DFT results

Crystal	System	Method	Remark	Mean abs(C_Q) of ¹⁷O over 21 sites [MHz]	Minimum absolute nuclear quadrupole coupling constant C_Q of oxygen-17 among 21 sites [MHz]	Largest absolute ¹⁷O NQCC (C_Q) of 21 oxygen sites [MHz]	SD (1σ) of abs(C_Q) for ¹⁷O over 21 sites [MHz]	Unsigned ¹⁷O QCC (C_Q), avg. of the 3 O(2 In, 1 Ga) sites [MHz]	Unsigned ¹⁷O QCC (C_Q), avg. of the 3 O(2 In, 1 Zn) sites [MHz]
amorphous indium gallium zinc oxide with an atomic ratio of In:Ga:Zn = 5:1:6	O atom (of those within 4 Å) whose 1s level changes most at an O vacancy holding one H (charge +1)	HSE06 on r²SCAN geometries	such values missed their lab check; a learned potential made the glass; some sites include a lasting rearrangement of the glass	3.51	1.54	6.71	1.42	4.73	5.24